Q: What does transition-state theory on rev-vdW-DF2//r2SCAN+rVV10 give for trimethoxy(propyl)silane adsorbed on clean TiN(100) (10 Pa gas pressure, 1.16 nm² cell) (remark: not checked against measurements; crowded by its periodic images)?
A: The log10 of the equilibrium fractional coverage by the intact molecule, ignoring reactions (250 °C) is -0.6.

Q: What does transition-state theory on rev-vdW-DF2//r2SCAN+rVV10 give for HfCl4 adsorbed on a full inhibitor layer of acetylacetone (enol) (bound by Hacac → C5H7O2* + ½ H2; 2.5 per nm²) on clean Ru(0001) (10 Pa gas pressure, 1.57 nm² cell) (remark: not checked against measurements; with estimated vibrations)?
A: The log10 of the equilibrium fractional coverage by the intact molecule, ignoring reactions (250 °C) is -4.5.

Q: What does transition-state theory on r2SCAN+rVV10 give for methoxo(methyl)bis(methylcyclopentadienyl)hafnium adsorbed on a full inhibitor layer of acetic acid (bound by AcOH + OH* → C2H3O2* + H2O; 3.4 per nm²), less one molecule per cell, on OH-terminated amorphous SiO2 (4.1 OH nm⁻²) (10 Pa gas pressure, 1.45 nm² cell) (remark: not checked against measurements; one patch of a glass that a learned potential made; the slab has a lower form; with estimated vibrations)?
A: The log10 of the equilibrium fractional coverage by the intact molecule, ignoring reactions (250 °C) is -5.4.

Q: What does transition-state theory on rev-vdW-DF2//r2SCAN+rVV10 give for bis(ethylbenzene)molybdenum adsorbed on a full inhibitor layer of ethanol (bound by EtOH → C2H5O* + ½ H2; 5.9 per nm²) on clean Mo(110) (10 Pa gas pressure, 1.54 nm² cell) (remark: not checked against measurements; with estimated vibrations)?
A: The log10 of the equilibrium fractional coverage by the intact molecule, ignoring reactions (250 °C) is -11.3.